{"formula": "alpha-cristobalite SiO2 (101) surface carrying 4.9 × 10¹⁴ single silanols/cm²", "case": "band of the Si-O stretch of OH bonded to Hf and Si (one mode per cell) at the reacting site after the step Hf-O-H* + InMe3 → Hf-O-InMe2* + CH4 (earlier: HfCl4 binds at O-H and loses Cl as HCl, then H2O replaces the grafted group's Cl with OH, releasing HCl (three times)), 1.6 nm² cell", "xc": "rev-vdW-DF2", "remark": "the product may have lower forms", "mean length of the stretching bonds [Å]": 1.677}